Calculated properties

Within r2SCAN with HSE06 band edges, silicon-site arsenic (AsSi) in beta-silicon nitride (in the growth that favours it most, with chemical potentials relative to the elements of 0 eV for As and -1.6 eV for Si) (remark: an unsure finite-size correction; not checked against measurements) is found to have an E_f(q = -3, EF = E_VBM) of 17.33 eV.

fcc iridium was studied in RPBE (remark: not checked against measurements), where its combined area of the spin-up and spin-down Fermi surfaces equals 81.0 Å⁻², its Fermi velocity averaged over the Fermi surface equals 8.17 ×10⁵ m/s and its electronic density of states at the Fermi energy, N(EF) equals 0.958 states/(eV atom).

Within DD-PBE0, substitutional F at the O site in low-density amorphous InGaZnO4 (ρ = 4.75 g/cm³) (remark: a learned potential made the glass; not checked against measurements; some of its traps are shallow in r2SCAN, and may ionise in a larger cell) is found to have a standard deviation over sites of the Fermi level at which charge states +1 and -1 have equal formation energy of 0.26 eV.

the product complex (PC) for the abstraction TaI5(g) + H(g) → TaI4(g) + HI(g) (doublet) was studied in ωB97M-V//ωB97X-D3(BJ) (remark: not checked against measurements; strong spin-orbit coupling is left out), where its enthalpy at 298 K with respect to the infinitely separated reactants equals -143.5 kJ/mol.

the gas-phase reaction RuBr → Ru + Br was studied in a collision-limit estimate on r2SCAN-D4//PBE0-D3(BJ) (remark: not checked against measurements; spin-orbit coupling is treated only roughly), where its upper-limit estimate of log10(k∞ / s⁻¹) at T = 200 °C equals -18.9, its upper-limit estimate of log10(k∞ / s⁻¹) at T = 300 °C equals -13.1 and its upper-limit estimate of log10(k∞ / s⁻¹) at T = 400 °C equals -8.9.

The etch step *MoI + *I → MoI2(g) (the Mo is an adatom, and takes I from the terrace) on Mo(110) with a terrace I coverage of 0.9 nm⁻² (1.12 nm² cell) was studied in rev-vdW-DF2//r2SCAN+rVV10 (remark: not checked against measurements; the open-shell product is less sure), where its ΔE to the separated products equals 7.06 eV and its ΔE_des of the gaseous product equals 6.96 eV.

Within RPBE on r2SCAN geometries, Ge_Cu at the (111) intrinsic stacking fault in copper (Cu) (Fm-3m, #225) (remark: not checked against measurements) is found to have a segregation energy at the site closest to the fault plane (negative = bound) of -0.076 eV.

Within r2SCAN+rVV10 on rescaled rev-vdW-DF2 geometries, outward diffusion of H at the Al-terminated Al3Ta(110) surface (the most weakly bound atom of an adsorbed layer of 10.0 H atoms/nm² (7 per cell), with the others left on the surface, from its most stable site up to 2.15 Å deep to that on the surface) (remark: not checked against measurements) is found to have an overall electronic energy barrier (w/o ZPVE) of 0.27 eV.

Within DFT-HSE06, a vacancy on the oxygen sublattice (VO) in polar orthorhombic hafnium oxide (Pca21, #29) (on the O site with 4 Hf neighbours at a mean 2.18 Å, net spin 0 μB at charge +2 and 1 μB at charge +1, in a metastable form at charge +1) (remark: such energies were too low in their lab check) is found to have a vertical PL energy, conduction band electron captured by the defect at q = +2 of 0.85 eV, an optical ionization energy (vertical) for electron detrapping from charge +1 of 3.73 eV, an Eem^vert (h⁺ capture, initial q = +1) of 2.36 eV and a Franck-Condon photoionization energy for hole release from charge +2 of 5.24 eV.

CHCH2CHC adsorbed on Rh(211) was studied in optB88-vdW//rev-vdW-DF2 (remark: the same calculation in rev-vdW-DF2 missed its lab check), where its E_form using CH4 gas and H2 gas as references equals 3.40 eV.

an anatase cell of 8 TiO2 units with indium replacing 2 of the titanium atoms and 2 Li in the interstices (lowest arrangement found, stress-free, space group P1, the ideal anatase cell's axes a ≤ b) was studied in r2SCAN+rVV10 (remark: not checked against measurements; includes local shifts around the defects), where its average polar shift of Ti in the a direction equals 0.002 Å, its avg. Ti polar shift ∥ b equals 0.000 Å, its mean polar displacement Δ_Ti along c equals 0.021 Å and its formal-charge ionic polarization equals 6.3 μC/cm².

the gas-phase reaction La(OiPr)3 + NH3 → La(NH2)(OiPr)2 + iPrOH was studied in PBE0-D3(BJ) (remark: not checked against measurements; the saddle lies below the separated products; the reactants first form a complex; the barrier from the reactants' complex may be much higher), where its HTS − ΣH(separated reactants) at 298 K, one step equals -9.5 kJ/mol and its entropic term ΔS‡ of the one-step barrier at 298 K and 1 bar, measured from separated reactants equals -156 J/(mol K).

Within r2SCAN + SOC, In2Bi (P63/mmc, #194) (r2SCAN structure) (remark: without dispersion, so weakly bound layers or chains may lie too far apart) is found to have a Fermi velocity averaged over the Fermi surface of 9.15 ×10⁵ m/s.

Within rev-vdW-DF2, Ta in place of one Si atom 4.4 Å below the Si-terminated tetragonal WSi2(112) surface (remark: this method missed its lab check on pure metals) is found to have an E_sub (Ta replacing Si, solid Ta and Si as references) of 1.52 eV.

Within DFT-PBEsol, adsorbed Ru cluster of size n = 3 on Ru(0001) (lowest form found, unreacted with the surface) (remark: the same calculation in r2SCAN+rVV10 missed its lab check) is found to have a binding energy per atom relative to isolated adatoms (positive = bound) of 0.41 eV, an E_detach (one atom to an isolated adatom) of 0.90 eV, a formation energy per atom relative to the bulk metal of 1.11 eV and an average binding energy per atom of the supported cluster, free-atom reference (positive = bound) of 6.65 eV.

Within LAK on r2SCAN geometries, an O atom (bonded to 2 Ga and 1 Zn; 3.49 Å from the defect) at interstitial H (charge -1; as H on metal; nearest metals Ga at 1.6 Å, Ga at 2.5 Å, Zn at 2.8 Å, Zn at 2.9 Å and Zn at 3.4 Å) in amorphous In-Ga-Zn oxide (In:Ga:Zn = 1:3:2) (remark: such values missed their lab check; a learned potential made the glass; usually not the lowest form at this charge; includes a lasting rearrangement of the glass) is found to have a C_Q(¹⁷O) of -4.14 MHz.